First-principles data

## C interstitial at the Σ9 (221)/[1-10] symmetric tilt GB in CsCl-type RuAl, 1 solute atom per 0.80 nm²
DFT (PBEsol) results
remark: not checked against measurements; the fracture surfaces are metastable
Rice-Wang embrittlement energy per solute atom, signed negative for embrittlers and positive for cohesion enhancers, solute at its lowest-energy site on either fracture surface: -0.55 eV